DFT results

reaction Rh(acac)3* → Rh(CH3C(O)CHC(CH2)O)(acac)2* + H* on Rh(111) precovered with 2.5 CH3 per nm², 1.57 nm² cell, acac: acetylacetonate
functional: harmonic transition-state theory on RPBE//rev-vdW-DF2
remark: the search may have missed a lower arrangement of the layer; any barrier to entering the layer is left out; may be too fast, as any rise to the separated fragments isn't counted
log10(s_r) at 300 °C, with s_r the reactive sticking coefficient without blocking by the layer: -24.2

H-covered Si(110) surface, band of the bend of SiH bonded to Ge and two Si (2 modes per cell) at the reacting site before the step H* + H* → H2(g) (at two bonded surface atoms (Ge-H and Ge-H)), 1.3 nm² cell
functional: rev-vdW-DF2
remark: not checked against measurements
infrared intensity I_⊥ (per cell, field perpendicular to the surface plane): 1.0 km/mol

monoclinic indium gallium zinc oxide InGaZnO₄ [P2/m], interstitial H next to Mg incorporated on the Zn sublattice, Ga and Zn ordered in rows, charge +1, atom: O with 1 H at 0.97 Å, 1 Ga at 1.95 Å, 1 Mg at 2.02 Å and 1 Zn at 2.10 Å, 1.0 Å from the defect
functional: r²SCAN ΔSCF
remark: such values missed their lab check
O 1s core-level shift relative to the same site in the perfect crystal: 2.41 eV
O 1s core-level binding energy shift relative to the average over O sites in the perfect crystal: 2.48 eV
O 1s BE shift due to initial-state effects, relative to the same lattice site in the pristine bulk: 1.63 eV
final-state contribution to the O 1s core-level shift relative to the same site in the perfect crystal: 0.78 eV

dipolar dissociation (DD) channel e⁻ + AlClBr₂ → Br⁻ + [AlClBr]⁺ + e⁻ (gas phase)
functional: PBE0-D3(BJ)//ωB97X-D3(BJ)
remark: not checked against measurements
E_th (thermochemical, 0 K): 8.64 eV

zinc-blende SiC, interstitial H next to antisite C on the Si sublattice, in its lowest form at each charge
functional: HSE
remark: not checked against measurements
change in defect formation energy at -1.5% volumetric strain under hydrostatic deformation, charge state 0: -71 meV
change in defect formation energy at +1.5% volumetric strain under hydrostatic deformation, charge state 0: 66 meV
change in defect formation energy at -2% biaxial strain in the (001) plane, most favorable orientation, charge state 0: -138 meV
change in defect formation energy at +2% biaxial strain in the (001) plane, most favorable orientation, charge state 0: 105 meV
formation energy at -1% strain under [110] uniaxial stress relative to the unstrained crystal, charge state 0, energetically most favourable orientation: -118 meV
formation energy at +1% strain under [110] uniaxial stress relative to the unstrained crystal, charge state 0, energetically most favourable orientation: -56 meV

W [Im-3m], free-standing 3.01 nm thick (100) film, 19 atomic layers, 300 K, current along [011]
functional: PBEsol on rescaled r²SCAN geometries
remark: not checked against measurements
ballistic conductance per unit width for a Fermi level shift of -0.2 eV: 25.6 G₀/nm
ballistic conductance per unit width for a Fermi level shift of -0.1 eV: 26.7 G₀/nm
ballistic conductance per unit width for a Fermi level shift of +0.1 eV: 28.1 G₀/nm
ballistic conductance per unit width for a Fermi level shift of +0.2 eV: 28.3 G₀/nm

bare Cu(111), reaction [C4H9S]* + RuCp2 → C5H5* + [C4H9S]Ru(C5H5) (RuCp2 = bis(cyclopentadienyl)ruthenium) at a full inhibitor layer of butanethiol (bound by BuSH → C4H9S* + ½ H2; 6.1 per nm²), less one molecule per cell,, 1.48 nm² cell
functional: r²SCAN+rVV10
remark: not checked against measurements
overall energy change of reaction from isolated reactants to isolated products: 2.83 eV

GaN, layered hexagonal, buckling suppressed by constraint, cation-site dopants Zn (6.25%) and Mo (2.08%), stress-free, one quasi-random Ga44Zn3MoN48 cell
functional: DFT-LDA
remark: not checked against measurements
total energy difference with respect to the wurtzite phase: 423.0 meV per formula unit

β-Si₃N₄ [P6₃/m], N self-interstitial, charge -2, spin 1/2, about C1 symmetry, nucleus: Si with 4 N at 1.70 to 1.76 Å, 2.89 Å from the atom with the most spin
functional: PBEsol on HSE06 geometries
remark: this charge is never the stable one
spin density integrated over the atom's Voronoi cell: 0.004 electrons

clean α-Al₂O₃(0001) slab, surface O atom (bonded to 4 Al; level with the adsorbate-free surface's top heavy atom) beside reacted NF3 (split into NO (with O from the slab, with no bond to the surface) and 3 × F (on Al)), coverage 0.73 per nm²
functional: r²SCAN ΔSCF on r²SCAN+rVV10 geometries
remark: its lab check passed, but had no case like this; other products may be lower
binding energy E_b of the oxygen 1s level with respect to the vacuum level of the surface without adsorbates (calibrated to one measured line): 536.69 eV
binding energy offset of the oxygen 1s photoemission peak from the substrate's own peak: 1.35 eV
O 1s CLS in the initial-state approximation, relative to the substrate peak: 0.99 eV
O 1s XPS shift due to final-state effects, measured from the substrate's own peak: 0.36 eV

H_i in a-In-Zn-O (In:Zn = 5:1), charge +1, as a hydroxyl whose O is bonded to In at 2.23 Å, In at 2.26 Å, In at 2.28 Å, with the next O 1.91 Å from H
functional: r²SCAN
remark: a learned potential made the glass; this method's wavenumbers just missed their lab check
harmonic ν(O-H): 3389 cm⁻¹
O–H bond distance: 0.984 Å
net charge on H by Bader partitioning: 0.59 e

the aqueous cleavage of the Si-Si bond of Si(OH)2F-SiH3 (a cluster model of silicon) by OH⁻, 3 further explicit waters, etchant at 1 mol/L, associative path
functional: ωB97M-V/SMD//B3LYP-D4
remark: this method missed its lab check
G(product complex) − G(separated reactants) at 25 °C: -136.5 kJ mol⁻¹

fragmentation of surface-bound Al(N(CH₃)₂)(C₂H₅) into Al(C₂H₅) and N(CH₃)₂ adsorbates on the aluminum-terminated (110) facet of Al₃Ti
functional: rev-vdW-DF2
remark: this method puts whole depositions too far uphill
reaction energy with each species adsorbed separately: 0.25 eV

gas-phase electron-impact dissociative ionization InO₂ + e⁻ → O⁺ + InO + 2e⁻
functional: r²SCAN-D4//ωB97X-D3(BJ)
remark: not checked against measurements
E_th (thermochemical, 0 K): 16.46 eV

first transition state in the aqueous cleavage of the Si-C bond of Si(OH)3-CH2SiH3 (a cluster model of SiC or SiCO) by HF with H3O⁺, 3 further explicit waters, etchant at 1 mol/L, its parts already together, dissociative path; at this point: H transfer
functional: B3LYP-D4/C-PCM
silicon–carbon separation along the bond to the leaving group: 1.925 Å
abs(ν_imag): 768 cm⁻¹

CoSi2 [Fm-3m], Si on Co's site paired with interstitial Co, lowest such form found
functional: r²SCAN + dilute-defect thermodynamics
remark: not checked against measurements
Arrhenius formation energy at 300 °C at exact stoichiometry: 1.45 eV
effective defect formation energy E_f,eff from the local Arrhenius slope of concentration at 300 °C, off-stoichiometric with 0.2 at.% excess Co: 1.76 eV
effective defect formation energy E_f,eff from the local Arrhenius slope of concentration at 300 °C, off-stoichiometric with 0.2 at.% excess Si: 1.26 eV